{"formula": "Ca2PbBr6", "sg": "C2/m", "xc": "r²SCAN+rVV10+SOC", "CBM effective mass [mₑ]": 1.34}